DFT results

baddeleyite-type HfO2, defect pair of a S-for-O substitution and a Sn-for-Hf substitution; HSE06 (remark: S_O–Sn_Hf(+8) has rearranged away from the named sites; the host may rearrange around S_O–Sn_Hf(+8); S_O–Sn_Hf(+8) may not be converged; a level of S_O–Sn_Hf may be missing); metastable transition level above valence band (+8/+7) 3.12 eV; metastable transition level below conduction band (+8/+7) 2.57 eV
GaN, defect pair of a Mg-for-Ga substitution and a P-for-N substitution; HSE06 (remark: Mg_Ga–P_N(+5) may not be converged; Mg_Ga–P_N can rearrange into a lower defect); metastable transition level above valence band (+5/+4) 1.75 eV; metastable transition level below conduction band (+5/+4) 1.44 eV
sapphire (Al2O3), defect pair of a Cl-for-O substitution and a Ge-for-Al substitution; r2SCAN; metastable transition level above valence band (+2/+1) 4.10 eV; metastable transition level above valence band (+1/0) 3.73 eV
c-In2O3, defect pair of a C-for-O substitution and a Si-for-In substitution; HSE06 (remark: the host may rearrange around C_O–Si_In(+7); C_O–Si_In(+7) may not be converged); metastable transition level above valence band (+7/+6) 1.36 eV; metastable transition level below conduction band (+7/+6) 1.25 eV